formula, system, theory, remark, IIR per cell (E ⊥ surface) [km/mol]
α-cristobalite SiO2(101) with 4.9 single silanols per nm², "band of the Si-O stretch of OH bonded to Si (mixed with the bend of OH bonded to Si; motion of the slab's own bonds; the highest in wavenumber of 3 such; one mode per cell) at the reacting site after the step O-HfBr3* + H → O-HfBr2* + HBr (earlier: HfBr4 binds at O-H and loses Br as HBr), 1.6 nm² cell", rev-vdW-DF2, not checked against measurements; the product may have lower forms, 2.4